Crystal  Symmetry  System  Theory  Remark  Surface energy [J/m2]
(010) monoclinic Cs₂BaCd₂O₄ surface  C2/m  7.9-Å-thick slab  DFT (PBEsol)  -  0.42
(010) orthorhombic YAlN₂ surface  Pna2₁  14.0-Å-thick slab  optB88-vdW  doubtful: it includes the strain energy of another functional's geometry  1.66
(101̄0) trigonal Mn₂ZnO₆ surface  P3̄1m  12.4-Å-thick slab  vdW-DF-cx  doubtful: it includes the strain energy of another functional's geometry  0.62
(112̄0) rhombohedral Cs₄HgP₂ surface  R3̄m  6.1-Å-thick slab  SevenNet-l3i5 (machine-learned potential)  -  0.05
(100) tetragonal La₂Ni₂In surface  P4/mbm  7.5-Å-thick slab  DFT (PBEsol)  -  1.20
(100) D022 WNi₃ surface  -  5.3-Å-thick slab  r2SCAN meta-GGA  -  3.04
(100) monoclinic V₁₀Mo surface  C2/m  15.9-Å-thick slab  DFT (PBEsol)  -  2.98
(010) orthorhombic Ga₂AlPAs₂ surface  Imm2  11.9-Å-thick slab  MS2  doubtful: it includes the strain energy of another functional's geometry  0.71
(100) tetragonal Na₃CrO₄ surface  I4̄2m  7.5-Å-thick slab  r²SCAN+rVV10  doubtful: it includes the strain energy of another functional's geometry  0.79
(100) tetragonal LaPtAlSi₂ surface  I4mm  8.7-Å-thick slab  DFT (PBEsol)  -  1.18
(110) tetragonal MoPt₂Cu surface  P4/mmm  7.8-Å-thick slab  SOGGA  doubtful: it includes the strain energy of another functional's geometry  2.82
(110) tetragonal WPd₅Cu₄ surface  P4/mmm  7.9-Å-thick slab  PET-OMAD-S (machine-learned potential)  -  1.94
VMo11  Immm  (001) surface, 6.6 Å film  PET-MAD-S 1.6 (machine-learned potential)  -  2.99
(110) tetragonal Y₄IrAg₃ surface  P4/mmm  4.9-Å-thick slab  PET-OMat-S (machine-learned potential)  -  0.82
YHf4Ru5  P4/mmm  (110) surface, 9.1 Å film  N12  doubtful: it includes the strain energy of another functional's geometry  2.41
(100) monoclinic Pt₅Al surface  C2/m  11.5-Å-thick slab  PET-OMAD-S (machine-learned potential)  -  1.73
(010) monoclinic Sr₂Ag₂Ge surface  C2/c  11.9-Å-thick slab  r2SCAN meta-GGA  -  0.74
(010) orthorhombic EuIrSn₂ surface  Cmcm  5.5-Å-thick slab  r2SCAN meta-GGA  doubtful: it includes the strain energy of another functional's geometry  0.76
(001) monoclinic Sc₃Zn₄Al₂ surface  C2/m  21.8-Å-thick slab  HSE03  doubtful: it includes the strain energy of another functional's geometry  1.23
(110) tetragonal Ir₄Pt₅ surface  I4/mmm  11.7-Å-thick slab  HSE12s  doubtful: it includes the strain energy of another functional's geometry  3.08
(010) monoclinic Ti₂HgBr₄ surface  C2/m  5.2-Å-thick slab  HSE06 hybrid DFT  doubtful: it includes the strain energy of another functional's geometry  0.11
(010) orthorhombic PdAu₄Al surface  Amm2  6.0-Å-thick slab  r2SCAN meta-GGA  doubtful: it includes the strain energy of another functional's geometry  1.16
(001) tetragonal MnCo₈ surface  I4/mmm  6.9-Å-thick slab  DFT (PBEsol)  -  2.86
(110) cubic FeCoGaSi surface  F4̄3m  3.9-Å-thick slab  DFT (PBEsol)  -  1.79
(110) tetragonal MoCu₄ surface  I4/mmm  7.2-Å-thick slab  DFT-LDA  doubtful: it includes the strain energy of another functional's geometry  2.59
(100) tetragonal Ga₄GeSb₂Te surface  I4̄2m  15.1-Å-thick slab  r2SCAN meta-GGA  -  0.82
(010) orthorhombic Al₂SSe₂ surface  Imm2  11.3-Å-thick slab  DFT (PBEsol)  -  0.64
(112̄0) trigonal ZrTa₃Al₂C₂ surface  P3m1  6.2-Å-thick slab  DFT (PBEsol)  -  2.82
SrY2Ni4Ga2  C2/m  (010) surface, 8.1 Å film  r2SCAN meta-GGA  -  1.40
Li2CaGe  Fm-3m  (110) surface, 13.9 Å film  DFT (PBEsol)  -  0.82
(100) tetragonal Hf₂TaSi₂ surface  P4/mbm  10.2-Å-thick slab  r²SCAN+rVV10  -  3.05
(110) cubic MgTiAuAg surface  F4̄3m  11.4-Å-thick slab  HSE06 hybrid DFT  doubtful: it includes the strain energy of another functional's geometry  1.29